First-principles data

| compound | case | functional | remark | result |
|---|---|---|---|---|
| SiF4 adsorbed at the bare (0001) face of α-Al2O3 | non-dissociative adsorption, θ = 0.73 nm⁻² | r2SCAN+rVV10 | partly dissociated, with a bond stretched by over 18%; a bond of the surface opens | shortest bond from adsorbate F to surface Al 1.76 Å; shortest bond from adsorbate Si to surface O 1.66 Å; largest change in Si-F bond length on adsorption 0.330 Å |
| Ir(CH3C(CH2)CH3)F5/IrAl(110) (Al/Ir-terminated) | - | rev-vdW-DF2 | - | shortest bond from adsorbate F to surface Al 1.79 Å; longest Ir-C bond length within the adsorbate 2.24 Å; longest C-C bond length within the adsorbate 1.50 Å; longest Ir-F bond length within the adsorbate 2.29 Å |
| Al(CH3)3F* on RuAl(100) (Al-terminated) with 16.7 F per nm² pre-adsorbed | supercell area of 1.07 nm² | rev-vdW-DF2 | the surface itself rearranges; an adsorbed state may be short-lived; the search may have missed a lower arrangement of the layer | shortest bond from adsorbate F to surface Al 1.75 Å; longest Al-C bond length within the adsorbate 2.00 Å; Al-F bond length within the adsorbate 1.93 Å |
| F atom adsorbed on bare AlN(10-10) | surface coverage 1.08 /nm² | r2SCAN+rVV10 | - | shortest bond from adsorbate F to surface Al 1.66 Å |